Calculations on La8Sb2Te4SeS in C2/m with r2SCAN yield a density of 6.269 g/cm³, a mean distance to the nearest neighbour of 3.121 Å, a lattice constant a of 15.59 Å, a lattice constant b of 9.010 Å, a lattice constant c of 9.083 Å and a β of the conventional cell of 124.8 °.